We ran HSE06 on an aluminum dopant on a magnesium site paired with a missing magnesium atom in B1 magnesium oxide (charge 0, spin 1/2, about Cs symmetry, nucleus: Mg with 6 O at 2.00 to 2.22 Å, 2.22 Å from the atom with the most spin) (remark: HSE06, which gave the structure, may spread the hole too far; its structure isn't quite that of the measured centre) and found that its C_Q(²⁵Mg) is 5.66 MHz, its asymmetry parameter η is 0.07, its net unpaired spin inside the atomic Voronoi polyhedron is 0.008 electrons, its local s-channel spin population (PAW-sphere projection) is -0.002 electrons, its N_p↑ − N_p↓ in the atom's PAW sphere is 0.001 electrons and its N_d↑ − N_d↓ in the atom's PAW sphere is 0.003 electrons.
When a boron-on-nitrogen antisite defect paired with a magnesium dopant on a boron site in hexagonal boron nitride (at the measured lattice, charge 0, spin 1/2, about C1 symmetry, nucleus: Mg with 3 N at 1.92 to 2.15 Å, part of the defect, 2.28 Å from the atom with the most spin) is calculated with PBEsol on HSE06 geometries, the C_Q(²⁵Mg) is 18.4 MHz and the net unpaired spin inside the atomic Voronoi polyhedron is 0.070 electrons.